1. amorphous SiO2 with 4.1 OH groups/nm², Zr atom (bonded to 4 Cl, and to 2 O of the surface) of intact adsorbed ZrCl4, 0.69 nm⁻² coverage: r2SCAN ΔSCF on r2SCAN+rVV10 geometries (remark: its lab check passed, but had no case like this; one small patch, and a learned potential made the glass; the surface is metastable, as it has a lower form; its calibration, in a metal, may not carry over; less sure for a transition metal in a compound) Zr 3d5/2 BE (vs. E_vac of the adsorbate-free surface, one-point calibration to experiment) 188.18 eV
2. reduced-density amorphous InGaZnO4 (ρ = 5.24 g cm⁻³), Ga atom (neighbours O at 1.81, 1.84, 1.87 and 1.90 Å; nearest metal Zn at 2.80 Å), defect-free, melt-quenched sample 1: HSE06 ΔSCF on r2SCAN geometries (remark: not checked against measurements; a learned potential made the glass) ΔEB(Ga 2p) with respect to the pristine-film Ga average 0.45 eV